Sc$_4$Ir$_7$Ge$_6$ (Im-3m, No. 229), zinc dopant on a germanium site, 1 out of 12 by MS-B86bl -> density of states within about 0.4 eV of the Fermi level 0.424 states/eV per atom
HfLiAu3Hg (Cm) by DFT-PBEsol -> density of states within about 0.4 eV of the Fermi level 0.363 states/eV per atom, shear modulus (Hill average) 29.95 GPa, Young's modulus (Hill average) 81.99 GPa, highest zone-centre vibration of the computed cell 391.6 cm⁻¹, Poisson's ratio (Hill average) 0.369, longitudinal speed of sound in a polycrystal 3.074 km/s
ScFe$_2$Al$_4$ (I4/mmm, No. 139), neutral vacancy on the scandium sublattice, 28-site supercell by SCAN+rVV10 -> density of states within about 0.4 eV of the Fermi level 0.495 states/eV per atom, spin polarisation near the Fermi level -20.14 %, net spin moment of the cell 14.34 μB, largest spin moment on one atom 2.197 μB
Ti$_2$RuAl$_3$ (P6$_3$/mmc, No. 194), neutral interstitial hydrogen atom, 36-site supercell by r2SCAN+SOC -> density of states within about 0.4 eV of the Fermi level 0.800 states/eV per atom
In$_{10}$Sn$_4$Bi (I4/m, No. 87) by r2SCAN+SOC -> density of states within about 0.4 eV of the Fermi level 0.405 states/eV per atom
NiSe (P6$_3$/m, No. 176) by GAM -> density of states within about 0.4 eV of the Fermi level 0.702 states/eV per atom
AuSn$_4$Sb$_5$ (Fmmm, No. 69) by vdW-DF2 -> density of states within about 0.4 eV of the Fermi level 0.547 states/eV per atom
YScCu (P31m, No. 157), neutral vacancy on the copper sublattice (3-fold site), 27-site supercell by HISS -> density of states within about 0.4 eV of the Fermi level 0.497 states/eV per atom
Sc$_3$SiS$_2$ (C2/m, No. 12), titanium dopant on a scandium site (site 1 of 2), 1 out of 15 by DFT-HSE06 -> density of states within about 0.4 eV of the Fermi level 0.273 states/eV per atom
Cu3AgIn3Sn (Pmm2) by DFT-PBEsol (remark: doubtful) -> density of states within about 0.4 eV of the Fermi level 0.287 states/eV per atom
L21 TiCo$_2$Al, yttrium dopant on a titanium site, 1 out of 8 by DFT-r2SCAN -> density of states within about 0.4 eV of the Fermi level 0.379 states/eV per atom, spin polarisation near the Fermi level 75.26 %, net spin moment of the cell 7 μB, largest spin moment on one atom 0.781 μB
Sc$_3$Sb$_2$Te (P6$_3$/mmc, No. 194) by MS-B86bl -> density of states within about 0.4 eV of the Fermi level 0.381 states/eV per atom
Zr$_7$TaAu$_2$C$_4$As$_2$ (P3m1, No. 156), middle pair by WC -> density of states within about 0.4 eV of the Fermi level 0.514 states/eV per atom
body-centered cubic V by DFT-HSE06 -> density of states within about 0.4 eV of the Fermi level 1.268 states/eV per atom
TaNi (P4/nmm, No. 129) by OFR2 -> density of states within about 0.4 eV of the Fermi level 0.543 states/eV per atom
Sc2Rh4ZnGa (P4/mmm), neutral Rh-on-Ga antisite, 32-atom cell by DFT-PBEsol -> density of states within about 0.4 eV of the Fermi level 0.531 states/eV per atom
Hf$_2$Ta$_3$Nb$_2$C$_7$ (R-3m, No. 166), zirconium dopant on a tantalum site (site 1 of 2), 11.1% Zr substitution by DFT-PBEsol -> density of states within about 0.4 eV of the Fermi level 0.281 states/eV per atom
Ca$_4$Ir (Pm-3m, No. 221), gold dopant on an iridium site, 1 out of 8 by DFT-r2SCAN -> density of states within about 0.4 eV of the Fermi level 0.615 states/eV per atom
Ta$_5$Rh (P4/mmm, No. 123) by TM -> density of states within about 0.4 eV of the Fermi level 0.828 states/eV per atom
LiSnS$_2$ (R-3m, No. 166) by DFT-HSE06 -> density of states within about 0.4 eV of the Fermi level 0.309 states/eV per atom
HfNb2P (Cmcm), Mo substituting for Hf, 1 in 6 by DFT-r2SCAN -> density of states within about 0.4 eV of the Fermi level 0.443 states/eV per atom
ZrCu$_2$Zn (Fm-3m, No. 225), neutral antisite zirconium on the zinc sublattice, 32-site supercell by DFT-HSE06 -> density of states within about 0.4 eV of the Fermi level 0.392 states/eV per atom
Sc$_5$BiTe$_4$ (Immm, No. 71), neutral vacancy on the scandium sublattice (site 3 of 3), 30-site supercell by DFT (LDA) -> density of states within about 0.4 eV of the Fermi level 0.670 states/eV per atom
NbV5Mo2 (I4/mmm), neutral Nb-on-V antisite (next to 8 V), 32-atom cell by DFT-PBEsol -> density of states within about 0.4 eV of the Fermi level 1.264 states/eV per atom